Computed values

r2SCAN predicts that Sc₃InO₂ (scandium indium oxide) (Pmmn) has an average volume per atom of 18.0 Å3/atom.
r2SCAN predicts that Zr₁₄Al₂₈C₃₄F (R3) (ISPIN = 1) has an average volume per atom of 12.0 Å3/atom.
r²SCAN+rVV10 predicts that BiMgO₃ (bismuth magnesium oxide) (R3) has an average volume per atom of 12.5 Å3/atom.
r2SCAN gives SrIn₂As₂ (strontium indium arsenide) (P6₃/mmc) an average volume per atom of 28.5 Å3/atom.